We ran r²SCAN with a full core hole on an O atom (neighbours Ga at 1.87 Å (which has 4 O), Ga at 1.91 Å (3 O), In at 2.12 Å (5 O); 3.0 Å from the defect) at an O vacancy (charge 0; the missing O was bonded to 1 In, 1 Ga and 1 Zn; nearest metals Ga at 1.5 Å, Zn at 1.7 Å, In at 2.1 Å, Ga at 2.8 Å and Ga at 3.3 Å) in low-density a-InGaZnO4 model with ρ = 5.53 g·cm⁻³ (broadened by 1 eV, energy scale aligned to the experimental peak of ZnO) (remark: such values missed their lab check; a learned potential made the glass) and found that its oxygen K-edge XAS onset (0.25 Mb cross-section threshold) is 532.28 eV, its centre of gravity of the oxygen K-edge X-ray absorption spectrum over 528–548 eV is 538.33 eV, its X-ray absorption peak energy Ep (O K edge, 1st of 3 peaks) is 534.7 eV, its energy of the 2nd of 3 maxima in the oxygen K-edge X-ray absorption spectrum is 541.5 eV and its hν at O K-edge XAS peak 3 of 3 is 545.8 eV.
We ran transition-state theory on optB88-vdW//r²SCAN+rVV10 on tris(cyclopentadienyl)lanthanum adsorbed on amorphous SiO2 surface bearing 4.1 OH groups per nm² (1.45 nm² surface unit cell, gas-phase pressure of 10 Pa) (remark: not checked against measurements; one patch of a glass that a learned potential made; the slab has a lower form) and found that its log10 θ_mol,eq (fractional, non-reactive) at 250 °C is 0.0.